Calculated properties

We ran PET-OMAD-S (machine-learned potential) on Cu4Cd3GeBi4 (P-43m, No. 215) and found that its formation enthalpy is 0.09 eV per atom.
When La2Bi (I4/mmm, No. 139) is calculated with MACE-MPA-0 (machine-learned potential), the average volume per atom is 34.4 Å3/atom.
When PdAuSb2 (P-3m1, No. 164) (at 2 GPa) is calculated with PBEsol, the theoretical energy gap is 0.00 eV.
When SeO2 (Pmc21, No. 26) (biaxial ε∥ = -1.5%, (100) plane) is calculated with MACE-MPA-0+D3(BJ) (machine-learned potential), the ΔE vs. the undeformed cell is 1.023 meV per atom and the direction-averaged in-plane stress σip (positive for tension) is -0.780 GPa.
When CaMnSb2 (P4/nmm, No. 129) (biaxial ε∥ = +1.5%, (001) plane) is calculated with HSE06, the net magnetization is 0.00 μ_B/atom.
We ran PBEsol on NiB2O4 (C2/c, No. 15) (90° spiral spin structure) and found that its maximum local spin moment is 1.583 μB and its energy measured from the state obtained with initially parallel spins is 0.580 meV per Ni atom.
We ran MS1 on HfAgCuAl (F-43m, No. 216) and found that its formation enthalpy is -0.26 eV per atom.
We ran N12-SX on Ag7Tl (Fm-3m, No. 225) and found that its theoretical energy gap is 0.00 eV.
We ran HSE12s on TaCo (P4/mmm, No. 123) (remark: doubtful: a missing or small moment may come from starting with too little spin, or none) and found that its N(E) within ~0.2 eV of EF is 0.771 states/eV per atom and its ⟨vF⟩ is 5.481 10⁵ m/s.
We ran r2SCAN+D3(BJ)-ATM on NaH6PO6 (P212121) (at 5 GPa) and found that its average electronic part of the relative permittivity is 2.319 and its isotropically averaged refractive index n(λ → ∞) is 1.523. As measured, NaH6PO6 (P212121) at ambient pressure has a refractive index of 1.4629 (single value).
When CaCuO2 (Cmmm) (-3% biaxial strain in the (010) plane) is calculated with HSE06, the theoretical energy gap is 0.00 eV. When unstrained CaCuO2 (P4/mmm) is measured, the band gap is 1.5 eV.
We ran PET-OMat-S (machine-learned potential) on Sc5PdAl4 (P4/mmm) and found that its incompressibility is 81 GPa.
We ran r2SCAN on VTiTaB3 (Imm2, No. 44) and found that its formation enthalpy is -0.53 eV per atom.
When La6IrO12 (R-3, No. 148) ((0001) plane strained biaxially by +3%, remaining dimensions unchanged) is calculated with HSE06, the lowest photon energy hν with α ≥ 10 μm⁻¹ is 2.766 eV, the R(589 nm) is 16.36 %, the index of refraction n for 589 nm light is 2.358, the Im(ñ) at 589 nm is 0.000, the index of refraction n for 193 nm light is 2.481 and the Im(ñ) at 193 nm is 0.685.
When Ca2PdAu3In2 (P3m1, No. 156) is calculated with MACE-MPA-0 (machine-learned potential), the average volume per atom is 22.5 Å3/atom.
We ran PBEsol on HfTaMn2 (I41/amd) and found that its crystallographic density Dx is 13.51 g/cm^3, its avg. NN distance rNN is 2.621 angstrom, its unit-cell edge length a is 6.136 angstrom and its unit-cell edge length c is 12.26 angstrom.